Computed values

When ordered ZnS0.4Se0.4Te0.2 in I-4m2 is calculated with PBEsol, the effective mass of electrons is 0.11 m_0. When Ag2Rb2Se4Ti in C222 is calculated with r²SCAN+D3(BJ)-ATM, the effective mass of electrons is 0.89 m_0. When Hg4Mg2S3Se3 in P1 is calculated with PBEsol, the effective mass of electrons is 0.06 m_0. When ILi3O in Pm-3m is calculated with PBEsol, the effective mass of electrons is 0.33 m_0. When KLi2Sb in R-3m is calculated with PBEsol, the effective mass of electrons is 0.19 m_0. We ran rMGGAC on AlAuBa2O4 in P4/mmm and found that its effective mass of electrons is 0.99 m_0. When ordered Hg0.25Cd0.75S0.25Se0.75 in Cm is calculated with TASK, the effective mass of electrons is 0.13 m_0. When Al3As3Si3Se2S in P31m is calculated with rVV10 (remark: doubtful), the effective mass of electrons is 0.45 m_0. We ran PBEsol on ordered In0.25Ga0.75S in Pm (remark: doubtful) and found that its effective mass of electrons is 0.33 m_0. When ordered Ga0.5Al0.5As0.5Sb0.5 in P3m1 is calculated with HISS, the effective mass of electrons is 0.12 m_0. When Ca2S3Sr in P-3m1 is calculated with PBEsol, the effective mass of electrons is 0.40 m_0. When AlGaSTe2 in Cc is calculated with optB88-vdW, the effective mass of electrons is 0.37 m_0. We ran rev-vdW-DF2 on Br5H2Sc in P1 (remark: doubtful) and found that its effective mass of electrons is 1.85 m_0. When As2Ba2Mg2O in I4/mmm is calculated with r2SCAN, the effective mass of electrons is 0.22 m_0. When AgAlS3Zn in Cm is calculated with PBEsol, the effective mass of electrons is 0.19 m_0. We ran PBEsol on Ga2Se3TeZn in P1 and found that its effective mass of electrons is 0.12 m_0.